Computed values

* amorphous InGaZnO4 with a low mass density of 4.75 g cm⁻³, Ga atom (bonded to 4 O; 2.41 Å from the defect) at interstitial H (charge -1; as a hydroxyl; nearest metals Ga at 2.4 Å, Zn at 2.5 Å, In at 2.5 Å, Zn at 3.0 Å and In at 3.0 Å): r2SCAN (remark: such values missed their lab check; a learned potential made the glass; it may ionize in a larger cell; metals trap two of the electrons, and in HSE06 such forms are almost never as stable as charge +1; the sign means little, as η is near 1) nuclear quadrupole coupling constant C_Q of ⁷¹Ga -24.3 MHz, quadrupolar asymmetry parameter η_Q 0.91